[r2SCAN+rVV10] bare Ir(111) slab, HfCl4 adsorbed on a full inhibitor layer of aniline (bound by aniline → aniline*; 1.3 per nm²), less one molecule per cell,, 1.59 nm² cell (remark: a better pose may have been missed): shortest distance from the molecule's Cl to the surface's Ir = 2.45 Å, shortest distance from the molecule's Hf to the surface's Ir = 2.72 Å, height of the precursor's Hf above the undisturbed layer's top heavy atom = 0.2 Å, net Bader charge of the adsorbed molecule = -0.13 e